Task: estimate the r²SCAN with HSE06 band edges result for a Zn monovacancy in Mg2HgZnS4 (space group I-42m) (growth conditions giving the lowest defect formation energy) (remark: further charges may be stable).
Answer: defect formation enthalpy with the Fermi energy at midgap 2.24 eV

Q: What does r²SCAN with HSE06 band edges give for the H interstitial in IrV3O9 (space group C2/c)?
A: The E(+1/0) - E_VBM is 0.82 eV and the E_CBM - E(+1/0) is 0.84 eV.